Computed values

## calcium aluminum germanide (Ca₃AlGe₂) (Pnma)
r2SCAN meta-GGA results
mean formation energy of a set of vacancies: 1.15 eV

## TiPt2 (Immm)
r2SCAN meta-GGA results
mean formation energy of a set of vacancies: 1.70 eV

## ordered HfGa₀.₅Al₀.₅ (P4/mmm)
r2SCAN meta-GGA results
mean formation energy of a set of vacancies: 1.54 eV

## Zr3CoAl5 (P-3m1)
r2SCAN meta-GGA results
mean formation energy of a set of vacancies: 2.02 eV